First-principles data

With HSE06 momentum matrix elements and transition energies, we obtain for Cd-doped GaN a radiative electron capture coefficient of 0.924 10⁻¹³ cm³/s.
Calculations on the Mg–As center in Al8Ga28N36 with HSE06 momentum matrix elements and transition energies yield a radiative electron capture coefficient of 0.564 10⁻¹³ cm³/s.
Calculations on P in AlN with HSE06 momentum matrix elements and transition energies yield a radiative electron capture coefficient of 4.77 10⁻¹³ cm³/s.
With HSE06 momentum matrix elements and transition energies, we obtain for the Ba–O center in Ga35In1N36 a radiative electron capture coefficient of 1.49 10⁻¹³ cm³/s.